Computed values

r2SCAN run on wurtzite zinc selenide finished: calculated smallest direct band-gap energy E_g,dir = 1.92 eV; vs observed: band gap = 2.83 eV (wurtzite)
r²SCAN+rVV10 run on (001) scandium(III) telluride surface in #70 finished: electron affinity (semilocal DFT) = 4.65 eV, semilocal ionization energy = 4.89 eV
r²SCAN+rVV10 run on Tl2ZrS3 in P21/m finished: formation energy from the elements = -1.18 eV/atom
r2SCAN run on Fe8Ni in R-3 finished: calculated band gap E_g = 0.00 eV